Computed values

[r²SCAN+rVV10] (111)-oriented BaF2 surface, reaction Ba(CH3)2* → Ba vacancy + Ba(CH3)2(g) at a top Ba atom (originally bonded to 7 F), cell area 1.48 nm² (remark: not checked against measurements): energy change on desorption of the etch product = 5.44 eV
[r²SCAN+rVV10] clean α-Al2O3(0001), reaction AlCl3(NMe3)2* + 3 H* (on O) → Al vacancy holding 3 H + AlCl3(NMe3)2(g) at a top Al atom (originally bonded to 3 O), cell area 1.37 nm² (remark: not checked against measurements; a state may be metastable): energy change on desorption of the etch product = 1.89 eV
[RPBE//r²SCAN+rVV10] fluorinated anatase TiO2(101), with 10.3 F per nm², reaction TiH3* + F* → Ti vacancy + TiH3F(g) at a top Ti atom (originally bonded to 4 O and 2 F), 1.16 nm² cell (remark: not checked against measurements; a state may be metastable): energy change on desorption of the etch product = 2.11 eV
[rev-vdW-DF2//r²SCAN+rVV10] fluorinated monoclinic ZrO2(-111) surface at a F coverage of 18.0 nm⁻², reaction Zr(CF3COO)* + 3 F* → Zr vacancy + ZrF3(CF3COO)(g) at a top Zr atom (originally bonded to 6 F; already out on the surface, 6.4 Å from its lattice site), reconstructed surface, 1.33 nm² cell (remark: not checked against measurements; a state may be metastable; the surface has many rebuilt forms, and lower ones may exist; the surface is metastable, as it has a lower form): energy change on desorption of the etch product = 2.47 eV